crystal & theory & longest Al-Cl bond length within the adsorbate [Å] \\
\hline
Al(CH$_2$CHCH$_2$)Cl$_2$ adsorbed on the Al-terminated NiAl(100) surface & rev-vdW-DF2 & 2.37 \\